Calculated properties

crystal  symmetry  system  method  remark  result
CaF2  Fm-3m  N in an interstitial position  r²SCAN with HSE06 band edges  a lower state may be missing; the guest may have taken a host atom's site; an unsure finite-size correction; the host's gap may be too narrow  transition level above valence band (-2/-3) 8.20 eV; transition level below conduction band (-2/-3) 1.24 eV
amorphous InGaZnO4 of low density (4.75 g/cm³)  -  In atom (bonded to 4 O and 1 H; to 6 O without the defect; 2.17 Å from the defect) at an O vacancy holding two H (charge 0; as two H on metals; the missing O was bonded to 2 In and 1 Ga; nearest metals Ga at 1.9 Å, In at 2.3 Å, In at 2.3 Å, In at 3.5 Å and Zn at 4.0 Å)  r²SCAN  such values missed their lab check, which had only other elements; a learned potential made the glass  quadrupole coupling C_Q of ¹¹⁵In 484 MHz; field-gradient asymmetry η 0.63
Si site occupied by Mg in a stack of amorphous SiO2 between two Ru(0001) contacts with an extra 1.1 O per nm²  -  distance 2.8 Å to the electrode's outermost atomic plane, interface 1, bonds to 4 O, 10.5×10¹³ cm⁻²  LAK  one site in one model  number of Bader electrons that the electrode gains from the defect -0.94; Bader charge of the Mg atom 1.76 e
the reaction CH3C(O)2CHC(C)O* → CH3C(O)2CC(C)O* + H* on Mo(110)  -  -  r²SCAN+rVV10//rev-vdW-DF2  the same calculation in rev-vdW-DF2 missed its lab check  activation barrier from the adsorbed reactant 1.37 eV
gas-phase reaction Al(CH3)3 + HCl → Al(CH3)2Cl + CH4  -  -  ωB97M-V//ωB97X-D3(BJ)  -  Eckart tunneling factor at the highest transition state (100 °C) 1; Eckart tunneling factor at the highest transition state (200 °C) 1; Eckart tunneling factor at the highest transition state (300 °C) 1; Eckart tunneling factor at the highest transition state (400 °C) 0.99
perovskite SrHfO3 with 1 Ga for Hf and 1 Nb for Hf in 8 formula units  -  lowest arrangement found, stress-free, space group P-1, pseudocubic axes a ≤ b ≤ c, single domain at 0 K and fixed strain  GGA-PBEsol  the same calculation in r2SCAN+rVV10 missed its lab check  mean static permittivity 35.8; static permittivity along a 36.2; static permittivity along b 33.9; static permittivity along c 37.2
2H-WS2  P63/mmc  N on S's site next to a vacancy of S, 2H polytype, at the measured lattice, charge +1, atom: W with 1 N at 1.94 Å and 4 S at 2.37 to 2.38 Å, 1.9 Å from the defect  r²SCAN  -  Bader charge of W (ground state) 1.51 e; change in the Bader charge of W (from the perfect crystal) 0.13 e
substitutional Mo on the Ni site in amorphous Ni55W45  -  sample mean, one value per site  RPBE on r²SCAN geometries  not checked against measurements; a learned potential made the glass; only 1 site gave a value; sites were chosen for an easy hop of the host's atom  barrier to hop into a neighbouring Ni vacancy 0.17 eV
Ge_Al defect in the first atomic plane of the Al-terminated (001) facet of θ-CuAl2  -  -  rev-vdW-DF2  this method missed its lab check on pure metals  substitution energy (Ge taken from solid Ge, Al returned to solid Al) 0.07 eV
AuAl2  Fm-3m  V_Au-V_Al divacancy  r²SCAN  not checked against measurements; a lower path may exist  migration volume -7.0 Å³; Vineyard attempt frequency 210 THz; magnitude of the saddle's imaginary frequency 1.0 THz
H-passivated Si(100)-2×1 with each dimer atom bonded to one H  -  reaction Si-H* + Si(nPr)(OMe)3 → Si-OMe* + SiH(nPr)(OMe)2 (Si(nPr)(OMe)3 = trimethoxy(propyl)silane), supercell area of 1.18 nm²  ωB97M-V//r²SCAN+rVV10  r2SCAN+rVV10 missed its lab check on barriers  activation barrier (from the adsorbed state) 1.36 eV; transition-state energy (relative to the separated reactants) 0.75 eV
wurtzite Ga0.75Sc0.25N alloyed with La at 4.17% of the cation sites  -  stress-free, Ga34Sc12La2N48 SQS supercell, one configuration, monodomain  HSE  not checked against measurements  elastic constant C11 283 GPa; elastic constant C12 135 GPa; elastic constant C13 115 GPa; elastic constant C33 252 GPa; elastic constant C44 77 GPa